We ran DFT (r2SCAN) on K2Pb2Si2O7 (P-3m1, no. 164) and found that its electronic contribution to the dielectric constant is 3.38, its lowest Γ-point optical vibrational wavenumber is 33 cm^-1 and its highest Γ-point phonon frequency including LO–TO splitting is 1027 cm^-1.
When ordered K0.75Li0.25I (R3m, no. 160) is calculated with DFT (r2SCAN), the electronic contribution to the dielectric constant is 2.75.
When Zr2N2Se (P-3m1, no. 164) is calculated with HSE06+D3, the electronic contribution to the dielectric constant is 8.78, the lowest Γ-point optical vibrational wavenumber is 140 cm^-1 and the highest Γ-point phonon frequency including LO–TO splitting is 697 cm^-1.
When Ca4Ga3Al3O13 (P-43n, no. 218) is calculated with DFT (r2SCAN), the electronic contribution to the dielectric constant is 2.73, the lowest Γ-point optical vibrational wavenumber is 58 cm^-1, the highest Γ-point phonon frequency including LO–TO splitting is 852 cm^-1 and the mean polar phonon frequency is 206 cm^-1.
We ran r2SCAN+U on La2CoAlO6 (R-3, no. 148) and found that its electronic contribution to the dielectric constant is 5.20, its lowest Γ-point optical vibrational wavenumber is 52 cm^-1 and its highest Γ-point phonon frequency including LO–TO splitting is 761 cm^-1.
We ran DFT (r2SCAN) on LuAgS2 (I41md) and found that its electronic contribution to the dielectric constant is 6.98, its frequency of the lowest-lying optical mode is 15 cm^-1, its highest Γ-point phonon frequency including LO–TO splitting is 317 cm^-1 and its vibrational frequency of silver moving in phase with its own copies is 56 cm^-1.
When Al4B6O15 (R3, no. 146) is calculated with DFT (r2SCAN), the electronic contribution to the dielectric constant is 2.58, the lowest Γ-point optical vibrational wavenumber is 172 cm^-1 and the highest Γ-point phonon frequency including LO–TO splitting is 1499 cm^-1.
We ran DFT (PBEsol) on Na4Ti3OsO12 (Pc, no. 7) and found that its electronic contribution to the dielectric constant is 10.38, its lowest Γ-point optical vibrational wavenumber is 74 cm^-1, its highest Γ-point phonon frequency including LO–TO splitting is 873 cm^-1, its largest principal Born effective charge of Ti is 8.44 e and its largest principal refractive index is 3.23.
When V4MoO13 (P1, no. 1) is calculated with DFT (r2SCAN), the electronic contribution to the dielectric constant is 5.16, the frequency of the lowest-lying optical mode is 56 cm^-1, the highest Γ-point phonon frequency including LO–TO splitting is 1090 cm^-1, the largest principal refractive index is 2.43 and the largest principal Born effective charge of V is 8.70 e.
When ScTiTaO6 (C2/m, no. 12) is calculated with DFT (PBEsol), the electronic contribution to the dielectric constant is 6.02, the lowest Γ-point optical vibrational wavenumber is 48 cm^-1, the highest Γ-point phonon frequency including LO–TO splitting is 825 cm^-1 and the mean polar phonon frequency is 197 cm^-1.
We ran DFT (r2SCAN) on Li2CuAlP2 (I-42d) and found that its electronic contribution to the dielectric constant is 9.13, its lowest Γ-point optical vibrational wavenumber is 97 cm^-1 and its highest Γ-point phonon frequency including LO–TO splitting is 484 cm^-1.
We ran DFT (r2SCAN) on lead chlorofluoride (PbClF) (P31m, no. 157) and found that its electronic contribution to the dielectric constant is 4.43.